Computed values

| formula | symmetry | theory | remark | ratio of bulk to shear moduli (K/G) | speed of sound (longitudinal) [km s⁻¹] | S-wave velocity VS [km s⁻¹] | average sound velocity [km s⁻¹] | Debye temperature θD [K] | glass limit of κ_lat [W/mK] |
|---|---|---|---|---|---|---|---|---|---|
| Na3GdBr6 | P21/c | r2SCAN+rVV10 | - | 2.14 | 2.90 | 1.56 | 1.74 | 169 | 0.36 |
| tetragonal Fe2Co4Ge2C | I4/mmm | r2SCAN | metallic, and in good metals electrons carry most of the heat | 2.30 | 5.93 | 3.11 | 3.48 | 466 | 1.4 |